Computed values

Q: What does DFT (r2SCAN) give for an O atom (bonded to 3 In and 1 Zn; 3.04 Å from the defect) at an O vacancy holding two H (charge 0; as two H on metals; the missing O was bonded to 2 In and 1 Zn; nearest metals In at 2.0 Å, Zn at 2.1 Å, In at 2.1 Å, Zn at 3.6 Å and Zn at 3.6 Å) in amorphous InGaZnO4 with a low mass density of 5.53 g cm⁻³ (remark: such values missed their lab check; a learned potential made the glass)?
A: The ¹⁷O quadrupole coupling constant (C_Q) is -1.51 MHz and the ηQ is 0.23.

Task: estimate the DFT (r2SCAN) result for an O atom (bonded to 1 In, 1 Ga and 1 Zn; 3.97 Å from the defect) at interstitial H (charge -1; as a hydroxyl; nearest metals Ga at 2.5 Å, Zn at 2.5 Å, Ga at 2.6 Å, In at 3.0 Å and Zn at 3.4 Å) in amorphous In-Ga-Zn oxide (In:Ga:Zn = 1:3:2) (remark: such values missed their lab check; a learned potential made the glass; metals trap two of the electrons, and in HSE06 such forms are almost never as stable as charge +1).
Answer: ¹⁷O quadrupole coupling constant (C_Q) 4.68 MHz and ηQ 0.41

Q: What does DFT (r2SCAN) give for an O atom (bonded to 1 In, 1 Ga and 1 Zn; to 2 Ga and 1 Zn without the defect; 2.05 Å from the defect) at an O vacancy holding one H (charge +1; as H on metal; the missing O was bonded to 1 In, 1 Ga and 1 Zn; nearest metals In at 1.8 Å, Zn at 2.5 Å, Ga at 2.6 Å, In at 3.2 Å and Zn at 3.4 Å) in amorphous In-Ga-Zn oxide (In:Ga:Zn = 1:1:4) (remark: such values missed their lab check; a learned potential made the glass)?
A: The ¹⁷O quadrupole coupling constant (C_Q) is -3.36 MHz and the ηQ is 0.84.

Task: estimate the DFT (r2SCAN) result for an O atom (bonded to 1 In and 3 Zn; 2.73 Å from the defect) (the lower in coupling of 2 such) at an O vacancy holding two H (charge 0; as two H on metals; the missing O was bonded to 2 In and 2 Zn; nearest metals Zn at 1.9 Å, Zn at 2.3 Å, In at 2.4 Å, In at 2.6 Å and Zn at 2.7 Å) in amorphous In-Zn-O with In:Zn = 1:3 (remark: such values missed their lab check; a learned potential made the glass; includes a lasting rearrangement of the glass).
Answer: ¹⁷O quadrupole coupling constant (C_Q) -2.79 MHz and ηQ 0.78